Simulation summary

Within SCAN, Li2H2SeO5 in P21 (remark: doubtful) is found to have a reciprocal of the direction-averaged inverse hole effective mass of 6.353 m_0.